Computed values

Compound & Symmetry & Functional & First-neighbor distance r(La–Ir) [angstrom] & First-neighbor distance r(La–Pd) [angstrom] \\
\hline
La3IrPd & C2/m & r2SCAN & 2.83 & 2.97 \\